Relaxed structures from a DFT study of these cases:
- the reaction Zr(PEt3)* + PEt3(g) → Zr(PEt3)2* at the added Zr atom (originally bonded to 6 F) on β-ZrF4(100) with one added ZrF4 unit
- the reaction Zr(PEt3)2* + 4 F* → ZrF4(PEt3)2(g) at the added Zr atom (originally bonded to 6 F) on β-ZrF4(100) with one added ZrF4 unit
- the reaction Zr* + 4 F* → ZrF4(g) at the added Zr atom (originally bonded to 6 F) on β-ZrF4(100) with one added ZrF4 unit
- the reaction Zr* + 4 F* + 2 PEt3(g) → ZrF4(PEt3)2(g) at the added Zr atom (originally bonded to 6 F) on β-ZrF4(100) with one added ZrF4 unit
- the etch reaction ZrF4(s) + 2 PEt3(g) → ZrF4(PEt3)2(g) of bulk ZrF4 (C2/c)
- the added Zr atom (originally bonded to 6 F) carrying 1 PEt3 on β-ZrF4(100) with one added ZrF4 unit
- the added Zr atom (originally bonded to 6 F) carrying 2 PEt3 on β-ZrF4(100) with one added ZrF4 unit

They can include metastable forms and reference structures, such as a clean host or a free molecule. Learned potentials proposed many of the starting structures, and made any amorphous part.

A slab (C12F132H30P2Zr33), relaxed in r2SCAN+rVV10 with the first 54 atoms held:
209
Lattice="12.5928 0 0 3.1541 12.1914 0 0 0 35" pbc="T T F"
F 8.293 0.229 6.013
F 3.203 1.425 6
F 3.574 6.325 6.014
F 11.076 7.521 6
F 10.513 4.226 6.604
F 6.764 6.041 6.618
F 5.794 10.322 6.604
F 14.638 12.137 6.617
F 1.495 4.386 6.896
F 9.369 10.482 6.896
F 5.878 0.895 7.079
F 13.751 6.991 7.079
F 4.005 3.724 7.285
F 11.879 9.819 7.285
Zr 4.113 1.719 7.613
Zr 2.83 5.574 7.57
Zr 11.987 7.815 7.613
Zr 10.704 11.67 7.57
F 10.845 2.102 8.087
F 6.126 8.197 8.088
F 8.74 5.354 8.188
F 4.021 11.45 8.188
F 11.486 5.972 8.32
F 6.767 12.068 8.32
F 4.787 5.819 8.4
F 12.66 11.915 8.4
Zr 11.532 0.152 8.48
Zr 10.416 4.125 8.471
Zr 6.812 6.248 8.48
Zr 5.697 10.221 8.471
F 7.436 0.999 9.049
F 2.662 2.151 9
F 2.717 7.094 9.049
F 10.536 8.247 9.001
F 0.376 1.393 9.327
F 5.309 2.244 9.284
F 8.855 3.015 9.265
F 12.305 3.808 9.312
F 6.688 4.335 9.289
F 8.249 7.488 9.327
F 13.182 8.34 9.285
F 4.135 9.111 9.265
F 7.586 9.904 9.312
F 14.561 10.431 9.289
F 2.225 4.56 9.396
F 10.1 10.656 9.396
F 10.72 0.757 10.428
Zr 7.088 2.545 10.386
Zr 1.327 2.974 10.4
F 10.132 5.055 10.414
F 6.001 6.853 10.428
Zr 2.369 8.641 10.386
Zr 9.201 9.069 10.4
F 5.413 11.15 10.414
F 14.096 7.032 11.428
F 9.698 7.276 11.436
F 3.317 10.167 11.438
F 6.181 0.977 11.46
F 1.841 1.202 11.465
F 8.633 1.644 11.497
F 3.104 3.357 11.494
F 8.023 4.059 11.458
F 3.931 7.754 11.486
F 10.97 9.384 11.47
F 8.623 10.748 11.513
F 12.279 2.468 11.559
F 5.612 3.463 11.558
F 13.422 4.626 11.589
F 7.562 8.55 11.561
F 13.517 9.582 11.564
Zr 9.386 5.393 12.334
Zr 4.665 11.487 12.347
F 12.223 0.115 12.356
Zr 10.614 1.468 12.362
F 10.28 3.481 12.377
F 7.494 6.191 12.381
Zr 5.894 7.56 12.377
F 5.583 9.596 12.407
F 12.985 11.788 12.711
F 5.091 5.67 12.759
F 11.39 5.658 12.784
F 6.669 11.792 12.819
F 10.563 11.267 12.929
F 12.444 7.877 13.064
Zr 12.169 9.927 13.136
Zr 4.293 3.804 13.173
F 2.693 5.195 13.221
Zr 13.393 6.016 13.19
Zr 8.695 12.063 13.16
F 4.63 1.781 13.262
F 9.421 6.792 13.935
F 2.173 7.44 13.889
F 1.471 0.61 14.013
F 6.959 1.181 14.007
F 9.323 1.79 13.992
F 2.592 2.826 13.978
F 6.27 3.627 14.026
F 8.634 4.363 14.018
F 4.591 7.874 13.963
F 8.451 10.103 14.001
F 3.811 10.402 13.965
F 11.825 1.879 14.09
F 13.073 4.118 14.129
F 7.114 7.974 14.078
F 10.643 8.981 14.156
F 13.94 9.764 14.189
F 11.865 11.063 14.954
Zr 7.833 2.731 15.098
F 4.213 4.487 15.136
F 12.689 6.415 15.141
Zr 3.107 8.823 15.135
F 4.957 0.085 15.153
Zr 0.971 2.314 15.162
Zr 8.897 8.379 15.156
F 9.606 3.28 16.076
F 3.569 6.939 16.111
F 4.918 9.241 16.053
F 2.707 1.431 16.169
F 6.04 2.182 16.157
F 8.05 6.732 16.173
F 14.091 8.198 16.215
F 8.264 1.072 16.317
F 1.942 3.82 16.272
F 10.467 7.519 16.26
F 9.743 10.02 16.279
F 0.293 0.73 16.379
F 2.688 10.364 16.448
F 12.177 3.141 16.477
F 7.359 4.193 16.524
F 7.474 9.126 16.471
F 12.119 9.359 16.781
Zr 11.264 11.256 16.904
Zr 3.366 5.098 17.043
Zr 4.538 1.094 17.055
Zr 12.445 7.305 17.147
F 13.238 11.747 17.109
F 5.406 5.667 17.234
F 6.801 11.427 17.237
F 4.136 3.157 17.401
F 11.621 5.46 17.446
F 14.105 5.97 17.392
F 9.502 12.17 17.53
Zr 10.64 3.593 17.936
Zr 7.335 5.715 17.886
Zr 5.97 9.549 17.892
Zr 15.167 11.88 17.989
F 11.079 1.561 18.088
F 4.466 10.975 18.108
F 9.293 5.357 18.162
F 6.991 7.626 18.416
F 4.541 8.407 18.501
F 8.962 2.929 18.62
F 11.297 7.916 18.738
F 13.642 8.062 18.687
F 11.49 10.705 18.822
F 4.436 1.093 18.942
F 3.471 5.154 18.926
F 14.213 10.517 19.12
F 0.164 0.448 19.564
F 11.539 3.846 19.583
F 6.853 4.991 19.562
F 6.721 10.028 19.577
H 8.788 8.278 19.813
H 3.221 7.304 19.942
H 9.004 11.092 20.041
Zr 12.625 9.227 20.195
H 3.944 10.246 20.498
H 10.251 6.471 20.777
C 8.907 8.182 20.895
H 8.543 6.051 20.983
C 3.158 7.22 21.025
C 9.291 11.068 21.096
H 4.816 5.864 21.25
H 2.418 6.438 21.219
F 12.393 7.61 21.239
H 10.061 11.835 21.218
C 9.322 6.759 21.267
H 5.288 7.558 21.27
H 7.941 8.441 21.338
F 12.726 10.795 21.331
P 10.126 9.462 21.36
C 3.716 10.048 21.546
C 4.522 6.854 21.601
P 2.401 8.775 21.594
H 4.461 0.103 21.656
H 7.322 10.581 21.888
H 14.987 11.745 21.875
H 4.619 9.617 21.989
C 8.078 11.36 21.975
H 4.102 12.091 22.119
H 9.468 6.654 22.343
C 3.327 11.339 22.263
H 4.522 6.84 22.693
H 8.354 11.459 23.026
C 10.267 9.269 23.18
H 13.153 7.07 23.34
H 10.782 8.319 23.346
H 3.209 11.175 23.336
C 14.734 8.566 23.406
H 12.016 10.514 23.527
H 2.167 6.399 23.593
H 9.251 9.153 23.574
H 14.114 9.405 23.732
C 14.109 7.241 23.833
H 10.498 11.359 23.753
H 3.117 8.699 23.886
C 10.999 10.401 23.896
H 13.948 7.236 24.912
H 11.037 10.202 24.968

A slab (C12F132H30P2Zr33), relaxed in r2SCAN+rVV10 with the first 54 atoms held:
209
Lattice="12.5928 0 0 3.1541 12.1914 0 0 0 35" pbc="T T F"
F 8.293 0.229 6.013
F 3.203 1.425 6
F 3.574 6.325 6.014
F 11.076 7.521 6
F 10.513 4.226 6.604
F 6.764 6.041 6.618
F 5.794 10.322 6.604
F 14.638 12.137 6.617
F 1.495 4.386 6.896
F 9.369 10.482 6.896
F 5.878 0.895 7.079
F 13.751 6.991 7.079
F 4.005 3.724 7.285
F 11.879 9.819 7.285
Zr 4.113 1.719 7.613
Zr 2.83 5.574 7.57
Zr 11.987 7.815 7.613
Zr 10.704 11.67 7.57
F 10.845 2.102 8.087
F 6.126 8.197 8.088
F 8.74 5.354 8.188
F 4.021 11.45 8.188
F 11.486 5.972 8.32
F 6.767 12.068 8.32
F 4.787 5.819 8.4
F 12.66 11.915 8.4
Zr 11.532 0.152 8.48
Zr 10.416 4.125 8.471
Zr 6.812 6.248 8.48
Zr 5.697 10.221 8.471
F 7.436 0.999 9.049
F 2.662 2.151 9
F 2.717 7.094 9.049
F 10.536 8.247 9.001
F 0.376 1.393 9.327
F 5.309 2.244 9.284
F 8.855 3.015 9.265
F 12.305 3.808 9.312
F 6.688 4.335 9.289
F 8.249 7.488 9.327
F 13.182 8.34 9.285
F 4.135 9.111 9.265
F 7.586 9.904 9.312
F 14.561 10.431 9.289
F 2.225 4.56 9.396
F 10.1 10.656 9.396
F 10.72 0.757 10.428
Zr 7.088 2.545 10.386
Zr 1.327 2.974 10.4
F 10.132 5.055 10.414
F 6.001 6.853 10.428
Zr 2.369 8.641 10.386
Zr 9.201 9.069 10.4
F 5.413 11.15 10.414
F 14.116 7.038 11.438
F 9.711 7.282 11.426
F 6.187 0.985 11.47
F 1.832 1.19 11.46
F 8.635 1.631 11.488
F 3.096 3.346 11.488
F 8.024 4.043 11.468
F 3.924 7.743 11.506
F 10.967 9.412 11.487
F 3.313 10.15 11.462
F 8.655 10.763 11.505
F 12.285 2.463 11.563
F 5.608 3.477 11.559
F 13.401 4.644 11.556
F 7.56 8.554 11.553
F 13.509 9.579 11.558
Zr 9.381 5.392 12.33
F 7.494 6.187 12.342
F 12.219 0.096 12.368
Zr 10.613 1.465 12.368
F 10.283 3.477 12.365
Zr 5.879 7.56 12.37
F 5.58 9.59 12.391
Zr 4.666 11.482 12.357
F 12.987 11.774 12.734
F 5.103 5.692 12.809
F 11.386 5.656 12.784
F 6.676 11.794 12.797
F 12.453 7.863 13.05
F 10.568 11.27 13.021
F 2.711 5.212 13.142
Zr 12.171 9.915 13.148
Zr 4.294 3.812 13.185
Zr 13.399 5.996 13.152
Zr 8.695 12.078 13.162
F 4.619 1.79 13.263
F 9.397 6.804 13.903
F 8.41 10.103 13.935
F 1.491 0.602 14.001
F 6.94 1.21 14.03
F 9.312 1.794 13.978
F 2.573 2.849 13.953
F 6.275 3.646 14.03
F 8.664 4.362 14.035
F 2.138 7.364 14.032
F 4.581 7.92 14.031
F 7.08 7.962 14.027
F 3.885 10.37 14.029
F 11.844 1.879 14.076
F 13.095 4.155 14.114
F 10.641 8.965 14.15
F 13.964 9.682 14.166
F 11.958 11.004 15.029
Zr 7.837 2.752 15.125
F 4.173 4.455 15.144
F 12.625 6.42 15.114
Zr 8.833 8.398 15.109
F 4.955 0.107 15.153
Zr 0.988 2.302 15.17
Zr 3.09 8.816 15.196
F 2.783 1.485 16.108
F 9.607 3.159 16.102
F 7.992 6.77 16.109
F 6.06 2.261 16.191
F 3.529 6.879 16.152
F 10.387 7.472 16.238
F 9.659 10.037 16.169
F 8.289 0.992 16.306
F 1.918 3.878 16.309
F 7.348 9.167 16.303
F 15.176 10.52 16.257
F 0.422 0.756 16.399
F 12.177 3.145 16.384
F 14.11 8.241 16.429
F 7.419 4.255 16.518
F 4.708 9.081 16.495
F 12.022 9.257 16.764
Zr 11.191 11.182 16.931
Zr 4.567 1.166 17.043
Zr 12.342 7.21 17.007
Zr 3.368 5.098 17.122
F 5.412 5.477 17.291
F 6.887 11.489 17.282
F 11.55 5.38 17.383
F 6.323 0.044 17.461
F 4.094 3.174 17.478
F 14.014 6.073 17.546
F 10.973 1.375 17.683
F 12.972 11.462 17.787
Zr 10.677 3.418 17.916
Zr 7.401 5.867 17.915
Zr 6.12 9.698 18
F 4.578 11.118 17.978
Zr 15.181 11.777 18.007
F 9.253 4.97 18.056
F 6.287 7.625 18.135
F 10.611 10.27 18.649
F 8.742 7.271 18.738
F 11.484 7.707 18.731
F 4.473 1.155 18.94
F 7.989 9.711 18.858
F 14.84 10.143 18.939
F 9.288 2.67 19.03
F 3.389 5.271 18.998
F 11.998 3.504 19.287
F 12.603 0.519 19.554
F 6.947 5.071 19.57
H 6.704 0.479 19.668
F 5.479 9.505 19.767
Zr 9.716 8.768 20.032
H 12.41 5.603 20.053
H 9.512 4.727 20.427
H 13.307 7.937 20.534
H 7.017 11.72 20.523
C 6.959 0.412 20.724
H 8.014 0.121 20.77
H 7.396 2.507 20.96
H 1.866 6.668 20.966
F 11.328 9.272 20.994
C 12.411 6.015 21.063
H 5.707 2.112 21.234
C 13.482 7.095 21.201
F 8.312 8.31 21.273
C 6.726 1.762 21.395
P 10.696 6.549 21.439
P 9.184 11.166 21.38
C 9.687 5.021 21.463
C 7.432 11.685 21.531
H 12.637 5.174 21.726
H 11.15 3.45 21.806
H 8.704 5.33 21.831
H 4.262 0.522 21.904
H 6.614 9.743 22.074
H 13.528 7.493 22.217
H 9.509 3.031 22.273
C 10.239 3.842 22.259
C 6.591 10.773 22.423
H 5.553 11.108 22.408
H 6.91 1.726 22.471
H 11.797 10.507 22.815
H 8.395 0.027 23.145
C 9.713 11.049 23.144
C 10.82 7.039 23.21
H 11.276 8.032 23.213
H 10.457 4.114 23.294
C 11.209 11.214 23.398
H 8.747 7.658 23.467
H 9.367 10.077 23.505
H 6.935 10.797 23.458
H 11.535 6.364 23.691
H 9.148 11.804 23.701
C 9.497 7.05 23.972
H 9.09 6.044 24.078
H 11.426 11.053 24.456
H 9.646 7.451 24.976

A slab (C12F132H30P2Zr33), relaxed in r2SCAN+rVV10 with the first 54 atoms held:
209
Lattice="12.5928 0 0 3.1541 12.1914 0 0 0 35" pbc="T T F"
F 8.293 0.229 6.013
F 3.203 1.425 6
F 3.574 6.325 6.014
F 11.076 7.521 6
F 10.513 4.226 6.604
F 6.764 6.041 6.618
F 5.794 10.322 6.604
F 14.638 12.137 6.617
F 1.495 4.386 6.896
F 9.369 10.482 6.896
F 5.878 0.895 7.079
F 13.751 6.991 7.079
F 4.005 3.724 7.285
F 11.879 9.819 7.285
Zr 4.113 1.719 7.613
Zr 2.83 5.574 7.57
Zr 11.987 7.815 7.613
Zr 10.704 11.67 7.57
F 10.845 2.102 8.087
F 6.126 8.197 8.088
F 8.74 5.354 8.188
F 4.021 11.45 8.188
F 11.486 5.972 8.32
F 6.767 12.068 8.32
F 4.787 5.819 8.4
F 12.66 11.915 8.4
Zr 11.532 0.152 8.48
Zr 10.416 4.125 8.471
Zr 6.812 6.248 8.48
Zr 5.697 10.221 8.471
F 7.436 0.999 9.049
F 2.662 2.151 9
F 2.717 7.094 9.049
F 10.536 8.247 9.001
F 0.376 1.393 9.327
F 5.309 2.244 9.284
F 8.855 3.015 9.265
F 12.305 3.808 9.312
F 6.688 4.335 9.289
F 8.249 7.488 9.327
F 13.182 8.34 9.285
F 4.135 9.111 9.265
F 7.586 9.904 9.312
F 14.561 10.431 9.289
F 2.225 4.56 9.396
F 10.1 10.656 9.396
F 10.72 0.757 10.428
Zr 7.088 2.545 10.386
Zr 1.327 2.974 10.4
F 10.132 5.055 10.414
F 6.001 6.853 10.428
Zr 2.369 8.641 10.386
Zr 9.201 9.069 10.4
F 5.413 11.15 10.414
F 6.208 0.953 11.43
F 1.818 1.183 11.437
F 14.061 7.053 11.441
F 8.641 1.641 11.49
F 3.08 3.321 11.511
F 8.032 4.047 11.472
F 13.375 4.65 11.519
F 9.704 7.29 11.454
F 3.913 7.737 11.503
F 10.99 9.462 11.453
F 3.31 10.148 11.473
F 8.686 10.745 11.533
F 12.28 2.454 11.562
F 5.629 3.486 11.563
F 7.559 8.557 11.562
F 13.501 9.553 11.558
Zr 4.662 11.489 12.341
F 12.208 0.089 12.387
Zr 10.601 1.461 12.371
F 10.295 3.487 12.393
Zr 9.379 5.385 12.358
F 7.489 6.184 12.361
Zr 5.891 7.56 12.358
F 5.567 9.581 12.386
F 6.662 11.802 12.74
F 12.96 11.773 12.749
F 5.086 5.697 12.751
F 11.393 5.693 12.77
F 4.594 1.793 13.123
F 2.684 5.152 13.094
Zr 13.404 5.975 13.14
Zr 4.313 3.823 13.186
F 12.498 7.889 13.241
Zr 12.158 9.911 13.171
F 10.558 11.3 13.159
Zr 8.676 12.096 13.15
F 10.417 8.929 13.84
F 1.522 0.683 13.948
F 6.87 1.307 13.949
F 2.23 7.316 13.938
F 9.292 1.769 13.989
F 13.111 4.013 13.992
F 9.37 6.72 13.97
F 4.604 7.889 14.008
F 14.164 9.752 14.013
F 8.253 10.182 13.974
F 11.803 1.879 14.071
F 2.72 2.843 14.128
F 6.201 3.666 14.118
F 8.645 4.286 14.057
F 7.08 7.953 14.063
F 3.963 10.436 14.074
F 4.832 0.239 15.109
Zr 0.979 2.315 15.13
F 4.137 4.686 15.097
F 12.774 6.212 15.096
Zr 8.836 8.468 15.077
Zr 3.084 8.8 15.074
F 12.046 10.546 15.105
Zr 7.819 2.692 15.164
F 9.737 10.137 15.984
F 12.758 0.645 16.143
F 8.104 0.798 16.141
F 10.573 7.714 16.11
F 13.906 8.245 16.087
F 9.576 2.95 16.244
F 8.187 6.824 16.209
F 4.844 9.228 16.226
F 2.559 1.446 16.281
F 6.068 2.251 16.27
F 1.862 3.95 16.263
F 3.516 7.062 16.275
F 7.466 9.197 16.428
F 12.173 3.044 16.455
F 7.474 4.281 16.508
F 15.235 10.224 16.534
Zr 4.495 1.151 17.035
Zr 12.355 7.204 16.996
F 13.271 11.777 17.022
Zr 3.354 5.143 17.063
F 11.42 5.367 17.057
F 5.415 5.467 17.243
Zr 11.159 11.13 17.166
F 6.77 11.472 17.223
F 4.052 3.19 17.323
F 12.177 9.327 17.38
F 14.051 6.119 17.515
F 9.306 12.185 17.518
Zr 15.109 11.83 17.813
Zr 7.383 5.876 17.902
Zr 5.946 9.688 17.899
Zr 10.739 3.516 17.953
F 6.266 7.622 17.996
F 4.49 11.35 18.071
F 9.252 4.982 18.158
F 11.693 1.54 18.404
F 9.968 9.814 18.459
F 11.806 7.259 18.827
F 4.225 1.19 18.918
F 9.403 2.565 18.938
F 3.402 5.191 18.947
F 8.617 7.308 18.888
F 11.591 11.802 18.881
F 4.702 9.169 19.244
F 7.46 9.752 19.2
F 11.853 4.054 19.403
F 14.68 11.015 19.458
F 6.889 5.088 19.551
H 6.336 0.615 19.938
Zr 9.307 8.883 20.215
H 9.456 4.892 20.514
H 6.641 12.009 20.55
H 12.331 5.815 20.655
C 6.473 0.532 21.015
H 12.996 8.217 20.984
F 10.97 9.516 20.976
H 7.525 0.266 21.148
H 6.81 2.632 21.351
H 5.119 2.176 21.453
F 7.911 8.343 21.454
P 8.679 11.252 21.54
C 9.475 5.159 21.571
C 12.161 6.308 21.609
H 5.986 9.78 21.563
C 6.916 11.751 21.574
C 6.13 1.851 21.698
P 10.382 6.743 21.695
H 8.437 5.392 21.825
H 14.146 7.127 21.764
C 13.116 7.487 21.781
H 10.991 3.679 22.041
C 5.971 10.697 22.148
H 3.7 0.487 22.152
H 4.949 11.08 22.15
H 9.34 3.136 22.308
C 10.01 3.994 22.397
H 12.333 5.562 22.391
H 12.961 8.005 22.73
H 6.215 1.789 22.786
H 11.169 10.522 23.066
H 6.231 10.44 23.176
C 9.07 11.044 23.33
H 7.748 0.006 23.528
H 10.095 4.245 23.456
C 10.226 7.234 23.472
H 10.538 8.28 23.529
H 8.076 7.576 23.553
H 8.69 10.058 23.615
C 10.55 11.176 23.679
H 8.476 11.778 23.886
H 10.979 6.661 24.025
H 8.571 5.995 24.149
C 8.851 7.049 24.106
H 10.713 10.923 24.729
H 8.861 7.426 25.131

A molecule (C12F4H30P2Zr), relaxed in r2SCAN+rVV10:
49
C12F4H30P2Zr
Zr 2.071 0.638 0.509
F 3.098 0.067 2.046
F 0.905 1.948 1.398
F 3.172 1.861 -0.509
F 2.291 -0.963 -0.613
P 0.019 -0.977 1.714
C 0.419 -1.195 3.494
C 0.451 0.125 4.259
C -1.656 -0.22 1.72
C -2.707 -0.867 2.615
C -0.253 -2.695 1.129
C 1.03 -3.525 1.158
H 1.407 -1.66 3.524
H -0.29 -1.9 3.94
H 0.747 -0.046 5.295
H 1.163 0.819 3.813
H -0.526 0.612 4.268
H -1.501 0.83 1.984
H -1.991 -0.219 0.678
H -2.889 -1.907 2.341
H -3.657 -0.336 2.533
H -2.409 -0.845 3.663
H -1.037 -3.168 1.728
H -0.628 -2.62 0.104
H 1.818 -3.04 0.581
H 1.389 -3.665 2.178
H 0.853 -4.514 0.734
P 0.222 1.054 -1.655
C 1.156 1.669 -3.112
C 2.207 0.677 -3.604
C -0.61 -0.468 -2.265
C -1.338 -0.373 -3.602
C -1.134 2.278 -1.477
C -0.618 3.656 -1.065
H 1.646 2.59 -2.787
H 0.452 1.934 -3.907
H 2.768 1.103 -4.436
H 2.911 0.429 -2.81
H 1.755 -0.254 -3.949
H 0.167 -1.237 -2.29
H -1.304 -0.771 -1.474
H -2.131 0.376 -3.58
H -1.799 -1.33 -3.854
H -0.656 -0.115 -4.412
H -1.702 2.337 -2.41
H -1.809 1.887 -0.71
H -0.032 3.593 -0.148
H 0.01 4.093 -1.842
H -1.451 4.339 -0.894

A molecule (C12F4H30P2Zr), relaxed in r2SCAN+rVV10:
49
C12F4H30P2Zr
Zr 0.071 -1.757 -1.044
F -0.703 -0.354 -2.175
F 1.633 -2.277 -2.059
F -1.104 -3.228 -1.488
F 0.634 -2.215 0.774
P -2.264 -1.047 0.537
C -2.07 -0.408 2.256
C -0.808 0.424 2.463
C -3.322 -2.531 0.777
C -2.593 -3.706 1.42
C -3.444 0.116 -0.251
C -2.896 1.532 -0.392
H -2.971 0.153 2.524
H -2.037 -1.284 2.907
H -0.798 1.307 1.822
H 0.074 -0.174 2.229
H -0.729 0.764 3.497
H -4.2 -2.239 1.364
H -3.674 -2.811 -0.22
H -3.271 -4.552 1.541
H -2.203 -3.454 2.408
H -1.757 -4.029 0.801
H -4.38 0.11 0.319
H -3.66 -0.3 -1.239
H -3.609 2.171 -0.915
H -1.966 1.526 -0.962
H -2.703 1.986 0.583
P 1.784 0.566 -0.594
C 0.987 2.21 -0.795
C 1.91 3.422 -0.869
C 2.789 0.736 0.934
C 3.529 -0.554 1.286
C 3.064 0.537 -1.914
C 2.478 0.692 -3.314
H 0.37 2.128 -1.694
H 0.285 2.313 0.038
H 2.601 3.349 -1.71
H 1.328 4.336 -1.001
H 2.5 3.538 0.04
H 3.49 1.567 0.814
H 2.1 1.01 1.739
H 4.087 -0.433 2.215
H 4.244 -0.826 0.507
H 2.832 -1.383 1.406
H 3.81 1.311 -1.707
H 3.561 -0.431 -1.829
H 2.007 1.667 -3.449
H 3.264 0.597 -4.065
H 1.729 -0.073 -3.514
